InPdGe in F-43m by r2SCAN → absorption of a small sphere in water (400 to 700 nm) 11 μm²/μm³, absorption of a small sphere in water (700 to 1350 nm) 6.8 μm²/μm³
SnMgAsP in I2<sub>1</sub>2<sub>1</sub>2<sub>1</sub> by GW (G0W0@r²SCAN) → calculated band gap 1.89 eV
BeHgS<sub>2</sub> in Cm by r2SCAN → electron mass (along c) 0.21 m_e, electron mass (along b) 0.23 m_e, electron mass (normal to the bc plane) 0.32 m_e
AuGeTe in Pmn2<sub>1</sub> by r²SCAN+rVV10 → states at the Fermi level 0.31 per eV per atom
Ag<sub>2</sub>GeTeO<sub>6</sub> in P-31c by HSE06 → calculated band gap 1.75 eV
PtYb in Pnma by r2SCAN (remark: metallic, and in good metals electrons carry most of the heat) → bulk over shear modulus 2.58, longitudinal sound speed 3.19 km/s, transverse sound speed 1.61 km/s, mean sound speed 1.81 km/s, Debye temperature 193 K, minimum lattice thermal conductivity 0.46 W/(m K)
Fe<sub>8</sub>Si<sub>2</sub>B<sub>3</sub> in Pmmn by r2SCAN → field gradient Vzz (Si) 3.42 ×10²¹ V/m², field gradient's asymmetry (Si) 0.53
RbAl(SO4)2 in P-3m1 by r²SCAN shifted to the HSE06 gap → refractive index at 589 nm (across c) 1.53, refractive index at 589 nm (along c) 1.54
zeolite Li-ABW (LiAlSiO<sub>4</sub>·H<sub>2</sub>O) by r2SCAN → density 2.27 g/cm³
TlLi<sub>2</sub>NaI<sub>4</sub> in I-42m by r²SCAN+rVV10 → quadrupole coupling size (Li) 0.038 MHz, highest NQR line (Li) 0.019 MHz, field gradient Vzz (Tl) -5.63 ×10²¹ V/m², field gradient's asymmetry (Tl) 0.00, field gradient Vzz (I) -7.19 ×10²¹ V/m², field gradient's asymmetry (I) 0.48
MoRh2B4 in Immm by r2SCAN → interband ε2 (0.5 eV) 26, interband ε2 (0.75 eV) 28, interband ε2 (1 eV) 30, interband ε2 (1.25 eV) 28, interband ε2 (1.5 eV) 31, interband ε2 (2 eV) 26
WSnF<sub>5</sub> in C2/c by r²SCAN+U → gap slope with pressure -3.2 meV/GPa, calculated gap slope with log volume 0.07 eV, calculated least direct gap slope with log volume 0.08 eV, log moment slope with log volume 0.01, hydrostatic bulk modulus 23.4 GPa
Fe<sub>2</sub>VTaSb<sub>2</sub> in Pm by r2SCAN → hole mass (at 3° from a) 0.78 m_e, hole mass (along b) 1.2 m_e, hole mass (at 3° from the normal to the ab plane) 1.5 m_e
Ni6ZnAl in P4/mmm by r2SCAN → log moment slope with log volume 0.88, hydrostatic bulk modulus 198 GPa
Sc3Ni4Zn4 in Immm by r2SCAN → unscreened plasma energy of free electrons 3.72 eV, least unscreened plasma energy over polarisations 3.01 eV, lowest plasmon 13.09 eV, plasmonic quality −ε1/ε2 at 633 nm 0.42, sunlight absorbed by an opaque piece 32 %, daylight through a 10 nm film 22 %
OsCs<sub>2</sub>O<sub>2</sub>Cl<sub>4</sub> in I4/mmm by r²SCAN+rVV10 → mean electron effective mass 11.00 electron masses